Ag3Sn4 (C2/m), (001) surface, 11.1 Å film
functional: r²SCAN+SOC
work function: 4.20 eV

(001) BaIn4Ge2 surface (P42/mnm), 8.9 Å film
functional: DFT (PBEsol)
work function: 3.81 eV

(100) Fe3PtNi2 surface (Cmmm), 7.2 Å film
functional: DFT (PBEsol)
work function: 4.83 eV

(11-20) TaRuGe surface (P-6m2), 4.3 Å film
functional: hybrid DFT (HSE06)
remark: doubtful
work function: 4.58 eV